First-principles data

1. a-C$_{0.61}$B$_{0.24}$N$_{0.15}$ (3.048 g/cc): r2SCAN+rVV10 (remark: a learned potential made the glass; the glass is under strong stress) Cahill-Pohl minimum thermal conductivity at 300 K 1.9 W m-1 K-1, high-T Cahill-Watson-Pohl minimum thermal conductivity 5.2 W m-1 K-1, longitudinal elastic wave speed 14.9 km/s, v$_T$ 9.00 km/s
2. a-Se$_{0.56}$Sb$_{0.2}$As$_{0.13}$S$_{0.11}$: r2SCAN+rVV10 (remark: a learned potential made the glass; its conductivities tend to be high) Cahill-Pohl minimum thermal conductivity at 300 K 0.27 W m-1 K-1, high-T Cahill-Watson-Pohl minimum thermal conductivity 0.28 W m-1 K-1, longitudinal elastic wave speed 2.28 km/s, v$_T$ 1.21 km/s
3. amorphous tin indium oxide (In/(Sn+In) = 0.35): r2SCAN+rVV10 (remark: a learned potential made the glass) Cahill-Pohl minimum thermal conductivity at 300 K 0.93 W m-1 K-1, high-T Cahill-Watson-Pohl minimum thermal conductivity 1.0 W m-1 K-1, longitudinal elastic wave speed 5.11 km/s, v$_T$ 2.60 km/s
4. amorphous tin indium oxide (In/(Sn+In) = 0.43): r2SCAN+rVV10 (remark: a learned potential made the glass) Cahill-Pohl minimum thermal conductivity at 300 K 0.92 W m-1 K-1, high-T Cahill-Watson-Pohl minimum thermal conductivity 1.0 W m-1 K-1, longitudinal elastic wave speed 5.09 km/s, v$_T$ 2.61 km/s
5. amorphous Si65B35 oxide: r2SCAN+rVV10 (remark: a learned potential made the glass) Cahill-Pohl minimum thermal conductivity at 300 K 0.91 W m-1 K-1, high-T Cahill-Watson-Pohl minimum thermal conductivity 1.0 W m-1 K-1, longitudinal elastic wave speed 5.08 km/s, v$_T$ 2.92 km/s
6. a-Zn$_{0.61}$Ga$_{0.26}$W$_{0.13}$O$_x$: r2SCAN+rVV10 (remark: a learned potential made the glass) Cahill-Pohl minimum thermal conductivity at 300 K 0.85 W m-1 K-1, high-T Cahill-Watson-Pohl minimum thermal conductivity 0.93 W m-1 K-1, longitudinal elastic wave speed 4.39 km/s, v$_T$ 2.31 km/s
7. a-Se$_{0.62}$Si$_{0.38}$: r2SCAN+rVV10 (remark: a learned potential made the glass; its conductivities tend to be high) Cahill-Pohl minimum thermal conductivity at 300 K 0.29 W m-1 K-1, high-T Cahill-Watson-Pohl minimum thermal conductivity 0.30 W m-1 K-1, longitudinal elastic wave speed 2.52 km/s, v$_T$ 1.39 km/s
8. a-In$_{0.71}$Si$_{0.29}$O$_x$: r2SCAN+rVV10 (remark: a learned potential made the glass) Cahill-Pohl minimum thermal conductivity at 300 K 0.89 W m-1 K-1, high-T Cahill-Watson-Pohl minimum thermal conductivity 0.99 W m-1 K-1, longitudinal elastic wave speed 4.87 km/s, v$_T$ 2.52 km/s
9. amorphous silicon aluminum oxynitride (Si$_{0.72}$Al$_{0.28}$O$_{0.726}$N$_{0.756}$): r2SCAN+rVV10 (remark: a learned potential made the glass) Cahill-Pohl minimum thermal conductivity at 300 K 1.5 W m-1 K-1, high-T Cahill-Watson-Pohl minimum thermal conductivity 2.0 W m-1 K-1, longitudinal elastic wave speed 8.64 km/s, v$_T$ 4.98 km/s
10. a-Si$_{0.55}$Y$_{0.4}$B$_{0.05}$O$_x$: r2SCAN+rVV10 (remark: a learned potential made the glass) Cahill-Pohl minimum thermal conductivity at 300 K 1.0 W m-1 K-1, high-T Cahill-Watson-Pohl minimum thermal conductivity 1.1 W m-1 K-1, longitudinal elastic wave speed 5.54 km/s, v$_T$ 3.05 km/s
11. a-Se$_{0.81}$Ge$_{0.11}$Te$_{0.08}$: r2SCAN+rVV10 (remark: a learned potential made the glass; its conductivities tend to be high) Cahill-Pohl minimum thermal conductivity at 300 K 0.23 W m-1 K-1, high-T Cahill-Watson-Pohl minimum thermal conductivity 0.24 W m-1 K-1, longitudinal elastic wave speed 2.04 km/s, v$_T$ 1.08 km/s
12. amorphous Sb33Ge31Te36: r2SCAN+rVV10 (remark: a learned potential made the glass; its conductivities tend to be high) Cahill-Pohl minimum thermal conductivity at 300 K 0.30 W m-1 K-1, high-T Cahill-Watson-Pohl minimum thermal conductivity 0.31 W m-1 K-1, longitudinal elastic wave speed 2.62 km/s, v$_T$ 1.45 km/s
13. a-Te$_{0.53}$Ge$_{0.27}$As$_{0.2}$: r2SCAN+rVV10 (remark: a learned potential made the glass; its conductivities tend to be high) Cahill-Pohl minimum thermal conductivity at 300 K 0.27 W m-1 K-1, high-T Cahill-Watson-Pohl minimum thermal conductivity 0.27 W m-1 K-1, longitudinal elastic wave speed 2.34 km/s, v$_T$ 1.27 km/s
14. a-Si$_{0.76}$La$_{0.24}$O$_x$: r2SCAN+rVV10 (remark: a learned potential made the glass) Cahill-Pohl minimum thermal conductivity at 300 K 0.88 W m-1 K-1, high-T Cahill-Watson-Pohl minimum thermal conductivity 0.97 W m-1 K-1, longitudinal elastic wave speed 4.88 km/s, v$_T$ 2.76 km/s
15. a-Si$_{0.56}$La$_{0.3}$Mg$_{0.08}$K$_{0.06}$O$_x$: r2SCAN+rVV10 (remark: a learned potential made the glass) Cahill-Pohl minimum thermal conductivity at 300 K 0.87 W m-1 K-1, high-T Cahill-Watson-Pohl minimum thermal conductivity 0.96 W m-1 K-1, longitudinal elastic wave speed 4.89 km/s, v$_T$ 2.68 km/s
16. a-Se$_{0.5}$Ge$_{0.31}$As$_{0.19}$: r2SCAN+rVV10 (remark: a learned potential made the glass; its conductivities tend to be high) Cahill-Pohl minimum thermal conductivity at 300 K 0.32 W m-1 K-1, high-T Cahill-Watson-Pohl minimum thermal conductivity 0.33 W m-1 K-1, longitudinal elastic wave speed 2.60 km/s, v$_T$ 1.43 km/s
17. a-Ta$_{0.51}$Al$_{0.31}$Nb$_{0.18}$O$_x$: r2SCAN+rVV10 (remark: a learned potential made the glass) Cahill-Pohl minimum thermal conductivity at 300 K 0.85 W m-1 K-1, high-T Cahill-Watson-Pohl minimum thermal conductivity 0.93 W m-1 K-1, longitudinal elastic wave speed 4.45 km/s, v$_T$ 2.51 km/s
18. a-Se$_{0.53}$Ag$_{0.24}$Sb$_{0.13}$Si$_{0.1}$: r2SCAN+rVV10 (remark: a learned potential made the glass; its conductivities tend to be high) Cahill-Pohl minimum thermal conductivity at 300 K 0.34 W m-1 K-1, high-T Cahill-Watson-Pohl minimum thermal conductivity 0.34 W m-1 K-1, longitudinal elastic wave speed 2.71 km/s, v$_T$ 1.33 km/s
19. a-Ta$_{0.54}$Ge$_{0.26}$Ti$_{0.2}$O$_x$: r2SCAN+rVV10 (remark: a learned potential made the glass) Cahill-Pohl minimum thermal conductivity at 300 K 0.81 W m-1 K-1, high-T Cahill-Watson-Pohl minimum thermal conductivity 0.87 W m-1 K-1, longitudinal elastic wave speed 4.22 km/s, v$_T$ 2.34 km/s
20. amorphous Nb58La42 oxide: r2SCAN+rVV10 (remark: a learned potential made the glass) Cahill-Pohl minimum thermal conductivity at 300 K 0.74 W m-1 K-1, high-T Cahill-Watson-Pohl minimum thermal conductivity 0.80 W m-1 K-1, longitudinal elastic wave speed 4.31 km/s, v$_T$ 2.19 km/s
21. amorphous silicon calcium oxynitride (Si$_{0.86}$Ca$_{0.14}$O$_{1.24}$N$_{0.413}$): r2SCAN+rVV10 (remark: a learned potential made the glass) Cahill-Pohl minimum thermal conductivity at 300 K 1.2 W m-1 K-1, high-T Cahill-Watson-Pohl minimum thermal conductivity 1.4 W m-1 K-1, longitudinal elastic wave speed 6.58 km/s, v$_T$ 3.81 km/s
22. a-Bi$_{0.68}$Nb$_{0.2}$Ti$_{0.12}$O$_x$: r2SCAN+rVV10 (remark: a learned potential made the glass) Cahill-Pohl minimum thermal conductivity at 300 K 0.55 W m-1 K-1, high-T Cahill-Watson-Pohl minimum thermal conductivity 0.57 W m-1 K-1, longitudinal elastic wave speed 3.13 km/s, v$_T$ 1.66 km/s
23. a-Al$_{0.91}$Si$_{0.09}$O$_x$: r2SCAN+rVV10 (remark: a learned potential made the glass) Cahill-Pohl minimum thermal conductivity at 300 K 1.4 W m-1 K-1, high-T Cahill-Watson-Pohl minimum thermal conductivity 1.9 W m-1 K-1, longitudinal elastic wave speed 8.04 km/s, v$_T$ 4.45 km/s
24. amorphous germanium-tellurium (10 at.% Ge and 90 at.% Te): r2SCAN+rVV10 (remark: a learned potential made the glass; its conductivities tend to be high) Cahill-Pohl minimum thermal conductivity at 300 K 0.22 W m-1 K-1, high-T Cahill-Watson-Pohl minimum thermal conductivity 0.22 W m-1 K-1, longitudinal elastic wave speed 2.10 km/s, v$_T$ 1.12 km/s
25. a-Ti$_{0.53}$Ta$_{0.3}$Nb$_{0.11}$Si$_{0.06}$O$_x$: r2SCAN+rVV10 (remark: a learned potential made the glass) Cahill-Pohl minimum thermal conductivity at 300 K 0.97 W m-1 K-1, high-T Cahill-Watson-Pohl minimum thermal conductivity 1.1 W m-1 K-1, longitudinal elastic wave speed 5.05 km/s, v$_T$ 2.69 km/s
26. amorphous silicon oxynitride (SiO$_{0.898}$N$_{0.735}$): r2SCAN+rVV10 (remark: a learned potential made the glass) Cahill-Pohl minimum thermal conductivity at 300 K 1.4 W m-1 K-1, high-T Cahill-Watson-Pohl minimum thermal conductivity 1.8 W m-1 K-1, longitudinal elastic wave speed 8.08 km/s, v$_T$ 4.73 km/s
27. amorphous arsenic-antimony-selenium (20 at.% As, 20 at.% Sb and 60 at.% Se): r2SCAN+rVV10 (remark: a learned potential made the glass; its conductivities tend to be high) Cahill-Pohl minimum thermal conductivity at 300 K 0.26 W m-1 K-1, high-T Cahill-Watson-Pohl minimum thermal conductivity 0.27 W m-1 K-1, longitudinal elastic wave speed 2.22 km/s, v$_T$ 1.17 km/s
28. a-Si$_{0.41}$Na$_{0.32}$Al$_{0.27}$O$_x$: r2SCAN+rVV10 (remark: a learned potential made the glass) Cahill-Pohl minimum thermal conductivity at 300 K 0.95 W m-1 K-1, high-T Cahill-Watson-Pohl minimum thermal conductivity 1.1 W m-1 K-1, longitudinal elastic wave speed 5.10 km/s, v$_T$ 2.99 km/s
29. a-TiTeO$_x$ (Ti:Te = 51:49): r2SCAN+rVV10 (remark: a learned potential made the glass) Cahill-Pohl minimum thermal conductivity at 300 K 0.81 W m-1 K-1, high-T Cahill-Watson-Pohl minimum thermal conductivity 0.88 W m-1 K-1, longitudinal elastic wave speed 4.25 km/s, v$_T$ 2.42 km/s
30. a-Si$_{0.91}$O$_{0.09}$ (2.335 g/cc): r2SCAN+rVV10 (remark: a learned potential made the glass) Cahill-Pohl minimum thermal conductivity at 300 K 1.0 W m-1 K-1, high-T Cahill-Watson-Pohl minimum thermal conductivity 1.3 W m-1 K-1, longitudinal elastic wave speed 7.53 km/s, v$_T$ 4.38 km/s
31. amorphous Hf80Al11Zr9 oxynitride with 19% N: r2SCAN+rVV10 (remark: a learned potential made the glass) Cahill-Pohl minimum thermal conductivity at 300 K 0.95 W m-1 K-1, high-T Cahill-Watson-Pohl minimum thermal conductivity 1.1 W m-1 K-1, longitudinal elastic wave speed 5.02 km/s, v$_T$ 2.63 km/s
32. a-Al$_{0.56}$Zr$_{0.39}$Ti$_{0.05}$O$_x$: r2SCAN+rVV10 (remark: a learned potential made the glass) Cahill-Pohl minimum thermal conductivity at 300 K 1.2 W m-1 K-1, high-T Cahill-Watson-Pohl minimum thermal conductivity 1.5 W m-1 K-1, longitudinal elastic wave speed 6.69 km/s, v$_T$ 3.48 km/s